DFT results

Within r2SCAN, Th3Y4O12 [P-1] is found to have a ρ of 7.17 g/cm^3, an energy above the lowest-energy combination of other phases of 73 meV atom⁻¹ and a crystal binding energy relative to isolated atoms of 7.55 eV atom⁻¹.

Within PBE, CdBa2TeO6 [R-3] is found to have a ρ of 6.68 g/cm^3, an energy above the lowest-energy combination of other phases of -51 meV atom⁻¹ and a crystal binding energy relative to isolated atoms of 4.47 eV atom⁻¹.

Rh2YGeSi [P4/nmm] was studied in r2SCAN, where its ρ equals 7.82 g/cm^3, its crystal binding energy relative to isolated atoms equals 5.78 eV atom⁻¹ and its electronic density of states at the Fermi level N(EF) equals 0.468 per eV per atom.

V2ReNi [Fm-3m] (no spin) was studied in r2SCAN, where its ρ equals 11.14 g/cm^3, its crystal binding energy relative to isolated atoms equals 5.56 eV atom⁻¹ and its electronic density of states at the Fermi level N(EF) equals 1.13 per eV per atom.

UCeO4 [R-3m] was studied in r2SCAN+U, where its ρ equals 8.90 g/cm^3 and its energy above the lowest-energy combination of other phases equals -9 meV atom⁻¹.

Within r2SCAN+rVV10, Sn2CdBaSe6 [P1] is found to have a ρ of 5.32 g/cm^3, an energy above the lowest-energy combination of other phases of 55 meV atom⁻¹ and a crystal binding energy relative to isolated atoms of 3.54 eV atom⁻¹.

ZnIr2Co [P-6m2] was studied in PBEsol, where its ρ equals 16.15 g/cm^3 and its electronic density of states at the Fermi level N(EF) equals 0.70 per eV per atom.

Ba2Sb3 [Fmmm] was studied in PBE, where its ρ equals 5.75 g/cm^3, its energy above the lowest-energy combination of other phases equals 26 meV atom⁻¹, its crystal binding energy relative to isolated atoms equals 3.22 eV atom⁻¹ and its electronic density of states at the Fermi level N(EF) equals 0.44 per eV per atom.

Within r2SCAN+rVV10, double perovskite Ba2MnWO6 [Fm-3m] is found to have a ρ of 7.41 g/cm^3, an energy above the lowest-energy combination of other phases of -64 meV atom⁻¹ and a crystal binding energy relative to isolated atoms of 6.20 eV atom⁻¹.

Experimentally, ZrNa2O3 (hexagonal) has a density of 4 g/cm³. ZrNa2O3 [C2/m] was studied in r2SCAN, where its ρ equals 4.13 g/cm^3, its energy above the lowest-energy combination of other phases equals -162 meV atom⁻¹ and its crystal binding energy relative to isolated atoms equals 5.54 eV atom⁻¹.

AlSr2LiS4 [P21] was studied in PBE, where its ρ equals 3.05 g/cm^3, its energy above the lowest-energy combination of other phases equals 26 meV atom⁻¹ and its crystal binding energy relative to isolated atoms equals 4.27 eV atom⁻¹.

Within PBE, IrRe3 [P63/mmc] is found to have a ρ of 21.12 g/cm^3, an energy above the lowest-energy combination of other phases of -122 meV atom⁻¹, a crystal binding energy relative to isolated atoms of 7.94 eV atom⁻¹ and an electronic density of states at the Fermi level N(EF) of 0.83 per eV per atom.